Simulation summary

formula & symmetry & case & theory & result \\
\hline
CaSb$_2$O$_4$(60-1) surface & C2/m & terminated by a half layer of Sb over O, O, O, a half layer of Sb, Ca, a half layer of Sb, O, O, O, O, O, a half layer of Sb and Ca, from the bulk band edges & r²SCAN+rVV10 & ionization potential (IP) 5.39 eV \\
Y$_2$C$_3$O$_9$ & I2$_1$3 & N$_\text{O}$ center, site 24c at 0.0 0.37 0.27 & r²SCAN with HSE06 band edges & unpaired-spin count for q = +3 0.00; unpaired-spin count for q = +2 1; unpaired-spin count for q = +1 0.00; unpaired-spin count for q = 0 1; unpaired-spin count for q = -1 0.00 \\